zinc-blende ZnS (F-43m), -0.8% uniaxial strain along [110]
functional: DFT-PBE
lowest optical-branch frequency at the BZ center (negative for an imaginary mode): 261.7 cm^-1
direction-averaged optical dielectric constant: 6.000
directionally averaged long-wavelength refractive index: 2.449
experiment: unstrained ZnS (sphalerite, F-43m): electronic permittivity = 5.2; unstrained ZnS (β, F-43m): refractive index = 2.3 (300 K)

GeSn (Fmmm), +1.2% shear strain between [100] and [010]
functional: DFT-PBEsol
electronic density of states near the Fermi level (within about 0.2 eV): 0.378 states/eV per atom
average v_F: 9.145 10⁵ m/s

Rb2PdCl4 (P4/mmm), +0.8% biaxial strain in the (001) plane
functional: DFT-PBE
V/N: 34.5 Å3/atom

Ge3Si (C2/m), +1.6% biaxial strain in the (100) plane, other dimensions held
functional: Tersoff (force field)
remark: without LO-TO splitting
highest Γ-point phonon frequency: 461 cm^-1